cubic LiYPdSi (F-43m, no. 216) / PBEsol+DMFT / largest persistent d-electron local moment in the paramagnet: 0.025 Bohr magnetons / maximum instantaneous local moment of a d shell: 0.779 Bohr magnetons
trigonal MoSiGe (P3$_2$12, no. 153) / PBEsol+DMFT / largest persistent d-electron local moment in the paramagnet: 0.000 Bohr magnetons / maximum instantaneous local moment of a d shell: 1.697 Bohr magnetons
TiHfGa6 (P4/mmm, tetragonal) / PBEsol+DMFT / largest persistent d-electron local moment in the paramagnet: 0.166 Bohr magnetons / maximum instantaneous local moment of a d shell: 1.638 Bohr magnetons / QP mass enhancement: 1.089
NbTa2 (Fd-3m), on the lattice of ZrTa2 / PBEsol+DMFT / largest persistent d-electron local moment in the paramagnet: 0.132 Bohr magnetons / maximum instantaneous local moment of a d shell: 1.777 Bohr magnetons / QP mass enhancement: 1.050
monoclinic BaFeSO (P2$_1$/m, no. 11) / PBEsol+DMFT / largest persistent d-electron local moment in the paramagnet: 3.765 Bohr magnetons / maximum instantaneous local moment of a d shell: 3.800 Bohr magnetons
B2 RuHf / PBEsol+DMFT / largest persistent d-electron local moment in the paramagnet: 0.047 Bohr magnetons / maximum instantaneous local moment of a d shell: 1.453 Bohr magnetons / QP mass enhancement: 1.053
IrNiCu2 (P4mm) / PBEsol+DMFT / largest persistent d-electron local moment in the paramagnet: 0.157 Bohr magnetons / maximum instantaneous local moment of a d shell: 1.037 Bohr magnetons / QP mass enhancement: 1.216
hexagonal Ti$_4$InO$_2$S (P-6m2, no. 187) / PBEsol+DMFT / largest persistent d-electron local moment in the paramagnet: 0.234 Bohr magnetons / maximum instantaneous local moment of a d shell: 1.618 Bohr magnetons / QP mass enhancement: 1.314
WC-type ruthenium monoboride, -1% (10-10) biaxial strain / PBEsol+DMFT / largest persistent d-electron local moment in the paramagnet: 0.074 Bohr magnetons / maximum instantaneous local moment of a d shell: 1.505 Bohr magnetons / QP mass enhancement: 1.126
PdNi2Ga (P4/mmm), +1.6% biaxial strain in the (110) plane / PBEsol+DMFT / largest persistent d-electron local moment in the paramagnet: 0.289 Bohr magnetons / maximum instantaneous local moment of a d shell: 1.024 Bohr magnetons / QP mass enhancement: 2.062
MoSi2-type Zr2Pd (I4/mmm), +4.5% shear strain between [110] and [001] / PBEsol+DMFT / largest persistent d-electron local moment in the paramagnet: 0.026 Bohr magnetons / maximum instantaneous local moment of a d shell: 0.796 Bohr magnetons / QP mass enhancement: 1.008
orthorhombic Ta$_3$WCo$_2$ (Fmm2, no. 42) / PBEsol+DMFT / largest persistent d-electron local moment in the paramagnet: 0.069 Bohr magnetons / maximum instantaneous local moment of a d shell: 1.441 Bohr magnetons / QP mass enhancement: 1.074
γ-CuTi-type TiAg, +2.4% strain along the [110] axis, no transverse cell relaxation / PBEsol+DMFT / largest persistent d-electron local moment in the paramagnet: 0.017 Bohr magnetons / maximum instantaneous local moment of a d shell: 1.675 Bohr magnetons / QP mass enhancement: 1.132
Ir7Rh (Fm-3m) / PBEsol+DMFT / largest persistent d-electron local moment in the paramagnet: 0.070 Bohr magnetons / maximum instantaneous local moment of a d shell: 1.278 Bohr magnetons / QP mass enhancement: 1.020
tetragonal TaZrCrRu (P4mm, no. 99) / PBEsol+DMFT / largest persistent d-electron local moment in the paramagnet: 0.541 Bohr magnetons / maximum instantaneous local moment of a d shell: 2.001 Bohr magnetons / QP mass enhancement: 1.370
cubic V$_3$Mo (Fm-3m, no. 225) / PBEsol+DMFT / largest persistent d-electron local moment in the paramagnet: 0.395 Bohr magnetons / maximum instantaneous local moment of a d shell: 1.941 Bohr magnetons / QP mass enhancement: 1.302
B11 TiAu / PBEsol+DMFT / largest persistent d-electron local moment in the paramagnet: 0.101 Bohr magnetons / maximum instantaneous local moment of a d shell: 1.656 Bohr magnetons / QP mass enhancement: 1.147
tetragonal FeCuN (P4/nmm, no. 129), under 4 GPa / PBEsol+DMFT / largest persistent d-electron local moment in the paramagnet: 4.073 Bohr magnetons / maximum instantaneous local moment of a d shell: 4.174 Bohr magnetons
MnP-type vanadium(II) sulfide, (001)-plane biaxial strain: +1%, cell clamped out of plane / PBEsol+DMFT / largest persistent d-electron local moment in the paramagnet: 0.440 Bohr magnetons / maximum instantaneous local moment of a d shell: 1.897 Bohr magnetons / QP mass enhancement: 1.514
NbS (Pm-3m) / PBEsol+DMFT / largest persistent d-electron local moment in the paramagnet: 0.137 Bohr magnetons / maximum instantaneous local moment of a d shell: 1.739 Bohr magnetons / QP mass enhancement: 1.174
cubic Ni$_3$Pd (Pm-3m, no. 221), lattice fixed to that of Ni$_3$Fe / PBEsol+DMFT / largest persistent d-electron local moment in the paramagnet: 0.367 Bohr magnetons / maximum instantaneous local moment of a d shell: 1.037 Bohr magnetons / QP mass enhancement: 2.292
trigonal Ru$_2$Al (P-3m1, no. 164), lattice fixed to that of Cu$_2$Al / PBEsol+DMFT / largest persistent d-electron local moment in the paramagnet: 0.959 Bohr magnetons / maximum instantaneous local moment of a d shell: 1.779 Bohr magnetons
rhombohedral Ti$_2$Au$_2$C (R-3m, no. 166) / PBEsol+DMFT / largest persistent d-electron local moment in the paramagnet: 0.068 Bohr magnetons / maximum instantaneous local moment of a d shell: 1.563 Bohr magnetons / QP mass enhancement: 1.100
orthorhombic NbTaMo$_4$ (Cmmm, no. 65) / PBEsol+DMFT / largest persistent d-electron local moment in the paramagnet: 0.049 Bohr magnetons / maximum instantaneous local moment of a d shell: 1.744 Bohr magnetons / QP mass enhancement: 1.075
hexagonal ZrPdSi (P-62m, no. 189) / PBEsol+DMFT / largest persistent d-electron local moment in the paramagnet: 0.006 Bohr magnetons / maximum instantaneous local moment of a d shell: 0.793 Bohr magnetons / QP mass enhancement: 1.009
rhombohedral dichromium triselenide (R-3c, no. 167) / PBEsol+DMFT / largest persistent d-electron local moment in the paramagnet: 3.227 Bohr magnetons / maximum instantaneous local moment of a d shell: 3.454 Bohr magnetons
monoclinic NiAl$_2$ (P2$_1$/m, no. 11) / PBEsol+DMFT / largest persistent d-electron local moment in the paramagnet: 0.045 Bohr magnetons / maximum instantaneous local moment of a d shell: 0.963 Bohr magnetons / QP mass enhancement: 1.129
trigonal Mn$_2$FeHf$_3$Sb$_6$ (P-31m, no. 162) / PBEsol+DMFT / largest persistent d-electron local moment in the paramagnet: 3.580 Bohr magnetons / maximum instantaneous local moment of a d shell: 3.720 Bohr magnetons
cubic Hf$_3$VN (Pm-3m, no. 221), lattice fixed to that of Hf$_3$TiN / PBEsol+DMFT / largest persistent d-electron local moment in the paramagnet: 1.277 Bohr magnetons / maximum instantaneous local moment of a d shell: 2.314 Bohr magnetons / QP mass enhancement: 1.832
LiRuAs2O6 (R3) / PBEsol+DMFT (remark: not the ground state) / largest persistent d-electron local moment in the paramagnet: 2.386 Bohr magnetons / maximum instantaneous local moment of a d shell: 2.689 Bohr magnetons
tetragonal Sr$_2$Mn$_2$OTe$_2$F$_2$ (I4/mmm, no. 139), -1.5% [110] uniaxial strain / PBEsol+DMFT / largest persistent d-electron local moment in the paramagnet: 4.784 Bohr magnetons / maximum instantaneous local moment of a d shell: 4.807 Bohr magnetons
Sr2PdO4 (Cmmm) / PBEsol+DMFT / largest persistent d-electron local moment in the paramagnet: 0.000 Bohr magnetons / maximum instantaneous local moment of a d shell: 1.113 Bohr magnetons